DFT results

r2SCAN+rVV10 gives C20H16N2O8 (P-1) a N 2p PDOS per atom integrated over occupied states of 3.5 and a centroid of the occupied N 2p PDOS (E_VBM = 0) of -4.27 eV.

r2SCAN gives ScPd2Si2 (P4/nmm) a Sc 3d PDOS per atom integrated over occupied states of 1.8, a mean energy of the filled scandium 3d states measured from the Fermi level of -1.97 eV, a Pd 4d PDOS per atom integrated over occupied states of 9.2, a mean energy of the filled palladium 4d states measured from the Fermi level of -4.44 eV, a Si 3p PDOS per atom integrated over occupied states of 3.0 and a mean energy of the filled silicon 3p states measured from the Fermi level of -3.88 eV.

r2SCAN gives the Pt-Cu-Sn compound PtCu2Sn4 (#166) a Pt 5d PDOS per atom integrated over occupied states of 9.1, a mean energy of the filled platinum 5d states measured from the Fermi level of -3.77 eV, a Cu 3d PDOS per atom integrated over occupied states of 9.7, a mean energy of the filled copper 3d states measured from the Fermi level of -3.62 eV, a Sn 5s PDOS per atom integrated over occupied states of 1.6 and a mean energy of the filled tin 5s states measured from the Fermi level of -7.34 eV.

r2SCAN predicts that FrLi3S2 (C2/m) has a S 3p PDOS per atom integrated over occupied states of 5.4 and a centroid of the occupied S 3p PDOS (E_VBM = 0) of -1.12 eV.

r2SCAN+rVV10 gives C16H16N2O2 (#2) a C 2p PDOS per atom integrated over occupied states of 2.8, a centroid of the occupied C 2p PDOS (E_VBM = 0) of -4.80 eV, a H 1s PDOS per atom integrated over occupied states of 0.7, a centroid of the occupied H 1s PDOS (E_VBM = 0) of -5.67 eV, an O 2p PDOS per atom integrated over occupied states of 4.7 and a centroid of the occupied O 2p PDOS (E_VBM = 0) of -3.60 eV.

r2SCAN predicts that titanium vanadium sulfide (Ti4VS8) (#166) has a Ti 3d PDOS per atom integrated over occupied states of 2.7, a mean energy of the filled titanium 3d states measured from the Fermi level of -3.54 eV, a V 3d PDOS per atom integrated over occupied states of 3.8, a mean energy of the filled vanadium 3d states measured from the Fermi level of -1.99 eV, a S 3p PDOS per atom integrated over occupied states of 4.6 and a mean energy of the filled sulfur 3p states measured from the Fermi level of -3.92 eV.

r2SCAN gives As5Cs2Ga3O18 (#15) a Cs 5p PDOS per atom integrated over occupied states of 6.0, a centroid of the occupied Cs 5p PDOS (E_VBM = 0) of -5.59 eV, a Ga 4s PDOS per atom integrated over occupied states of 0.5, a centroid of the occupied Ga 4s PDOS (E_VBM = 0) of -6.55 eV, a Ga 4p PDOS per atom integrated over occupied states of 0.8 and a centroid of the occupied Ga 4p PDOS (E_VBM = 0) of -4.27 eV.

r2SCAN gives the Ba-Ca-Au compound Ba3Ca2Au4 (#12) a Ba 5p PDOS per atom integrated over occupied states of 6.0, a mean energy of the filled barium 5p states measured from the Fermi level of -14.35 eV, an Au 5d PDOS per atom integrated over occupied states of 9.8 and a mean energy of the filled gold 5d states measured from the Fermi level of -4.71 eV.

r2SCAN predicts that the Zr-Zn-Al compound ZrZn11Al (#12) has a Zr 4d PDOS per atom integrated over occupied states of 3.8, a mean energy of the filled zirconium 4d states measured from the Fermi level of -2.00 eV, a Zn 3d PDOS per atom integrated over occupied states of 10, a mean energy of the filled zinc 3d states measured from the Fermi level of -8.08 eV, an Al 3p PDOS per atom integrated over occupied states of 3.6 and a mean energy of the filled aluminum 3p states measured from the Fermi level of -4.47 eV.

r2SCAN+U gives Ce3Cl4O4Pu (#99) a Pu 5f PDOS per atom integrated over occupied states of 5.2, a centroid of the occupied Pu 5f PDOS (E_VBM = 0) of -1.32 eV, an O 2p PDOS per atom integrated over occupied states of 4.7, a centroid of the occupied O 2p PDOS (E_VBM = 0) of -4.04 eV, a Cl 3p PDOS per atom integrated over occupied states of 5.4 and a centroid of the occupied Cl 3p PDOS (E_VBM = 0) of -4.62 eV.

r2SCAN predicts that manganese platinum antimonide (Mn2Pt9Sb) (#123) has a Sb 5p PDOS per atom integrated over occupied states of 3.0 and a mean energy of the filled antimony 5p states measured from the Fermi level of -5.76 eV.

r2SCAN predicts that nickel palladium arsenide (NiPd5As4) (#12) has a Ni 3d PDOS per atom integrated over occupied states of 8.8, a mean energy of the filled nickel 3d states measured from the Fermi level of -2.47 eV, a Pd 4d PDOS per atom integrated over occupied states of 9.2, a mean energy of the filled palladium 4d states measured from the Fermi level of -3.24 eV, an As 4s PDOS per atom integrated over occupied states of 1.7 and a mean energy of the filled arsenic 4s states measured from the Fermi level of -11.57 eV.

r2SCAN+rVV10 predicts that C3H6O2 (#14) has a C 2p PDOS per atom integrated over occupied states of 2.8, a centroid of the occupied C 2p PDOS (E_VBM = 0) of -3.74 eV, a H 1s PDOS per atom integrated over occupied states of 0.7, a centroid of the occupied H 1s PDOS (E_VBM = 0) of -4.25 eV, an O 2p PDOS per atom integrated over occupied states of 4.7 and a centroid of the occupied O 2p PDOS (E_VBM = 0) of -3.29 eV.

r2SCAN+U+rVV10 gives thallium nickel chloride (Tl2NiCl5) (#123) a Tl 6s PDOS per atom integrated over occupied states of 2.0, a centroid of the occupied Tl 6s PDOS (E_VBM = 0) of -2.73 eV, a Tl 6p PDOS per atom integrated over occupied states of 0.7, a Ni 3d PDOS per atom integrated over occupied states of 8.3, a centroid of the occupied Ni 3d PDOS (E_VBM = 0) of -3.42 eV and a Cl 3p PDOS per atom integrated over occupied states of 5.4.

r2SCAN+rVV10 gives C4H10CuN12 (#14) a H 1s PDOS per atom integrated over occupied states of 0.6 and a centroid of the occupied H 1s PDOS (E_VBM = 0) of -6.14 eV.

r2SCAN predicts that the Ba-Ru-Ga compound BaRu2Ga3 (#63) has a Ba 5p PDOS per atom integrated over occupied states of 5.9, a mean energy of the filled barium 5p states measured from the Fermi level of -13.67 eV, a Ru 4d PDOS per atom integrated over occupied states of 7.5, a mean energy of the filled ruthenium 4d states measured from the Fermi level of -2.07 eV, a Ga 4s PDOS per atom integrated over occupied states of 1.2 and a mean energy of the filled gallium 4s states measured from the Fermi level of -6.68 eV.

r2SCAN predicts that yttrium rhodium zinc antimonide (Y2Rh5Zn2Sb) (#127) has an Y 4d PDOS per atom integrated over occupied states of 2.1, a mean energy of the filled yttrium 4d states measured from the Fermi level of -2.63 eV, a Rh 4d PDOS per atom integrated over occupied states of 8.6, a mean energy of the filled rhodium 4d states measured from the Fermi level of -2.14 eV, a Zn 3d PDOS per atom integrated over occupied states of 9.9 and a mean energy of the filled zinc 3d states measured from the Fermi level of -7.23 eV.

r2SCAN+rVV10 predicts that CdS (Pm-3n) has a Cd 4d PDOS per atom integrated over occupied states of 10, a centroid of the occupied Cd 4d PDOS (E_VBM = 0) of -7.60 eV, a S 3p PDOS per atom integrated over occupied states of 5.2 and a centroid of the occupied S 3p PDOS (E_VBM = 0) of -1.95 eV.

r2SCAN gives ordered Mg0.75Zn0.25Pd3 (#123) a Pd 4d PDOS per atom integrated over occupied states of 9.5, a mean energy of the filled palladium 4d states measured from the Fermi level of -2.59 eV, a Zn 3d PDOS per atom integrated over occupied states of 10 and a mean energy of the filled zinc 3d states measured from the Fermi level of -7.00 eV.

r2SCAN gives Er4Pt9Al24 (P-1) an Er 5d PDOS per atom integrated over occupied states of 2.4, a mean energy of the filled erbium 5d states measured from the Fermi level of -2.63 eV, a Pt 5d PDOS per atom integrated over occupied states of 9.0, a mean energy of the filled platinum 5d states measured from the Fermi level of -4.63 eV, an Al 3p PDOS per atom integrated over occupied states of 2.2 and a mean energy of the filled aluminum 3p states measured from the Fermi level of -3.86 eV.

r2SCAN gives thorium tungsten nitride (Th3WN6) (#36) a Th 6d PDOS per atom integrated over occupied states of 1.7, a centroid of the occupied Th 6d PDOS (E_VBM = 0) of -2.60 eV, a Th 5f PDOS per atom integrated over occupied states of 0.6, a centroid of the occupied Th 5f PDOS (E_VBM = 0) of -1.37 eV, a W 5d PDOS per atom integrated over occupied states of 3.5 and a centroid of the occupied W 5d PDOS (E_VBM = 0) of -3.71 eV.

r2SCAN predicts that NaO6Se2Y (#33) has an Y 4d PDOS per atom integrated over occupied states of 1.1, a centroid of the occupied Y 4d PDOS (E_VBM = 0) of -3.30 eV, a Se 4p PDOS per atom integrated over occupied states of 2.1, a centroid of the occupied Se 4p PDOS (E_VBM = 0) of -4.80 eV, an O 2p PDOS per atom integrated over occupied states of 4.9 and a centroid of the occupied O 2p PDOS (E_VBM = 0) of -2.55 eV.

r2SCAN+rVV10 gives C4H16CaCl2N8O4 (#14) a H 1s PDOS per atom integrated over occupied states of 0.5, a centroid of the occupied H 1s PDOS (E_VBM = 0) of -7.22 eV, a Cl 3p PDOS per atom integrated over occupied states of 5.7 and a centroid of the occupied Cl 3p PDOS (E_VBM = 0) of -0.82 eV.

r2SCAN predicts that the La-Ir-Ga-Sn compound La2Ir4Ga3Sn (#115) has a Sn 5p PDOS per atom integrated over occupied states of 2.5 and a mean energy of the filled tin 5p states measured from the Fermi level of -3.84 eV.

r2SCAN predicts that the Fe-Mn-Sn compound Fe2MnSn (#107) has a Sn 5p PDOS per atom integrated over occupied states of 3.4 and a mean energy of the filled tin 5p states measured from the Fermi level of -4.02 eV.

r2SCAN+rVV10 gives barium bismuth arsenide (Ba2BiAs2) (#65) an As 4s PDOS per atom integrated over occupied states of 1.8, a mean energy of the filled arsenic 4s states measured from the Fermi level of -10.61 eV, an As 4p PDOS per atom integrated over occupied states of 4.0 and a mean energy of the filled arsenic 4p states measured from the Fermi level of -2.81 eV.

r2SCAN+rVV10 gives yttrium tin telluride (YSnTe) (#129) an Y 4d PDOS per atom integrated over occupied states of 2.0, a Sn 5s PDOS per atom integrated over occupied states of 1.4, a mean energy of the filled tin 5s states measured from the Fermi level of -7.08 eV, a Sn 5p PDOS per atom integrated over occupied states of 2.7, a Te 5s PDOS per atom integrated over occupied states of 1.7 and a mean energy of the filled tellurium 5s states measured from the Fermi level of -11.03 eV.

r2SCAN+rVV10 gives AuBrSe (#62) an Au 5d PDOS per atom integrated over occupied states of 9.3, a centroid of the occupied Au 5d PDOS (E_VBM = 0) of -4.22 eV, a Se 4p PDOS per atom integrated over occupied states of 4.2, a centroid of the occupied Se 4p PDOS (E_VBM = 0) of -3.24 eV, a Br 4p PDOS per atom integrated over occupied states of 5.4 and a centroid of the occupied Br 4p PDOS (E_VBM = 0) of -1.81 eV.

r2SCAN+rVV10 gives cesium cerium copper iodide (CsCeCuI6) (#5) a Cs 5p PDOS per atom integrated over occupied states of 6.0, a centroid of the occupied Cs 5p PDOS (E_VBM = 0) of -7.92 eV, a Ce 5d PDOS per atom integrated over occupied states of 2.1, a Ce 4f PDOS per atom integrated over occupied states of 1.1, a centroid of the occupied Ce 4f PDOS (E_VBM = 0) of -0.88 eV and a Cu 3d PDOS per atom integrated over occupied states of 9.8.

r2SCAN gives scandium iridium silicide (ScIr2Si4) (#62) a Sc 3d PDOS per atom integrated over occupied states of 2.0, a mean energy of the filled scandium 3d states measured from the Fermi level of -2.84 eV, an Ir 5d PDOS per atom integrated over occupied states of 8.1, a mean energy of the filled iridium 5d states measured from the Fermi level of -4.18 eV, a Si 3p PDOS per atom integrated over occupied states of 2.7 and a mean energy of the filled silicon 3p states measured from the Fermi level of -4.67 eV.

r2SCAN predicts that barium mercury fluoride (BaHg2F6) (#162) has a Ba 5p PDOS per atom integrated over occupied states of 5.9, a centroid of the occupied Ba 5p PDOS (E_VBM = 0) of -9.45 eV, a Hg 5d PDOS per atom integrated over occupied states of 9.9, a centroid of the occupied Hg 5d PDOS (E_VBM = 0) of -3.59 eV, a F 2p PDOS per atom integrated over occupied states of 5.8 and a centroid of the occupied F 2p PDOS (E_VBM = 0) of -2.14 eV.

r2SCAN predicts that the Mg-Al compound MgAl2 (#194) has an Al 3p PDOS per atom integrated over occupied states of 2.5 and a mean energy of the filled aluminum 3p states measured from the Fermi level of -3.81 eV.